First-principles data

When sulfur-site phosphorus (P_S) in tetragonal O1 S1 U1 in P4/nmm, #129 (site fraction 1/8) is calculated with PBEsol (remark: doubtful), the near-Fermi-level density of states (DOS, window half-width ≈ 0.4 eV) is 1.757 states/eV per atom and the DOS spin polarization near EF is 87.47 %.
When hafnium-site zirconium (Zr_Hf) in rhombohedral Be17 Hf2 in R-3m, #166 (site fraction 1/4) is calculated with r²SCAN+SOC, the near-Fermi-level density of states (DOS, window half-width ≈ 0.4 eV) is 0.150 states/eV per atom.
We ran HSE06 on cubic Al1 Cs2 H6 Li1 in Fm-3m, #225 and found that its cell volume per atom is 15 Å³/atom.
We ran HSE06 on the (110) surface plane of orthorhombic Ge2 Sn1 in Imma, #74 (H-capped slab of thickness 8.0 Å) and found that its theoretical direct band gap is 2.134 eV.
When tin-site zinc (Zn_Sn) in rhombohedral Au3 Sc4 Sn1 in R-3m, #166 (site fraction 1/4) is calculated with optB88-vdW (remark: doubtful: it includes the strain energy of another functional's geometry), the substitution energy E_sub is 0.0 eV.
When monoclinic Mg1 O5 Ti1 Zr1 in C2/m, #12 is calculated with LAK (remark: doubtful), the CBM effective mass is 3.68 m_0.
When the (101) surface plane of tetragonal ordered SrMg0.8Zn0.2 in P4/mmm, #123 (4.0 Å slab) is calculated with r²SCAN (remark: doubtful: it includes the strain energy of another functional's geometry), the surface energy σ is 0.6 J m⁻².
We ran HISS on a neutral copper vacancy (V_Cu) in cubic Cu6 Mg1 O8 in Fm-3m, #225 (supercell size: 30 atoms) and found that its near-Fermi-level density of states (DOS, window half-width ≈ 0.4 eV) is 0.321 states/eV per atom.
We ran PBEsol+D3(BJ) on the (001) surface plane of tetragonal ordered Rb0.5Li0.5Br in P4/nmm, #129 (9.6 Å slab) (remark: doubtful: it includes the strain energy of another functional's geometry) and found that its surface energy σ is 0.3 J m⁻².
We ran r²SCAN+rVV10 on orthorhombic C4 Ni1 Sc3 in Immm, #71 and found that its cell volume per atom is 11 Å³/atom.
When a neutral ruthenium vacancy (V_Ru) in tetragonal In5 La1 Ru1 in P4/mmm, #123 (supercell size: 28 atoms) is calculated with HSE06, the near-Fermi-level density of states (DOS, window half-width ≈ 0.4 eV) is 0.319 states/eV per atom.
When triclinic As1 B5 Bi1 P2 Sb1 in P1, #1 is calculated with rSCAN, the directionally averaged hole effective mass (harmonic mean) is 0.325 m_0.
We ran PBEsol on triclinic Hg1 S2 Sn1 in P-1, #2 (remark: without LO-TO splitting) and found that its highest optical phonon frequency at Γ is 291 cm-1.
We ran LDA on a neutral oxygen vacancy (V_O) (5-fold site) in Dion–Jacobson layered perovskite CsSr2Nb3O10 (32-atom cell, chemical potentials of the pure elements) (remark: doubtful: it includes the strain energy of another functional's geometry) and found that its ΔEf is 5.3 eV.
When a neutral nickel vacancy (V_Ni) (site 2 of 4) in monoclinic Ag1 Au1 In6 Ni4 in P2/m, #10 (supercell size: 36 atoms) is calculated with BEEF-vdW, the near-Fermi-level density of states (DOS, window half-width ≈ 0.4 eV) is 0.475 states/eV per atom.
When a (010) slab of Fe2 O7 P2 (around 12 Å in thickness) is calculated with HSE06, the magnetic moment per atom is 0.7 μ_B/atom.
We ran HSE06 on orthorhombic As3 S1 Sn4 in Cmmm, #65 and found that its near-Fermi-level density of states (DOS, window half-width ≈ 0.4 eV) is 0.365 states/eV per atom.
We ran HSE06 on the (010) surface plane of monoclinic Ba1 In4 Sb2 in C2/m, #12 (10.2 Å slab) (remark: doubtful: it includes the strain energy of another functional's geometry) and found that its surface energy σ is 0.3 J m⁻².
We ran LDA on the (100) surface plane of orthorhombic ordered Hg0.4Zn0.6Se in Imm2, #44 (4.1 Å slab) (remark: doubtful: it includes the strain energy of another functional's geometry) and found that its surface energy σ is 0.3 J m⁻².
We ran MACE-MPA-0 (machine-learned potential) on orthorhombic Co6 Fe8 Mn1 Ni1 in Fmmm, #69 and found that its formation enthalpy is 0.0 eV/atom.
We ran LAK on In substituting for Pb in PbSi3 in P-4m2 (1 in 8) and found that its near-Fermi-level density of states (DOS, window half-width ≈ 0.4 eV) is 0.178 states/eV per atom.
When the (11-20) surface plane of rhombohedral Ag1 O1 Se1 Y1 in R-3m, #166 (7.9 Å slab) is calculated with r²SCAN, the conduction band minimum below the vacuum level is 3.8 eV.
When orthorhombic Bi1 Ga1 O3 in Pnma, #62 is calculated with PBEsol, the speed of sound (shear waves, polycrystal) is 2.818 km/s and the Debye temperature (elastic) is 414.2 K.
We ran PBEsol+D3(BJ) on sulfur-site arsenic (As_S) (site 2 of 3) in monoclinic Ag4 Rb2 S3 in C2/m, #12 (site fraction 1/12) (remark: doubtful: it includes the strain energy of another functional's geometry) and found that its substitution energy E_sub is 1.9 eV.